DFT results

| Crystal | Symmetry | Method | ΔE_f [eV per atom] | expt. |
|---|---|---|---|---|
| Cs2CuNbSe4 | No. 70 | HSE | -1.13 | - |
| cubic BaF2 | - | SCAN | -4.21 | formation enthalpy = -1209 kJ/mol, or -4.177 eV/atom (fluorite) |